Calculated properties

At the r2SCAN+rVV10 level, Rb2TeSe4 [C2/m, #12] shows a total (electronic + ionic) dielectric constant of 14.3.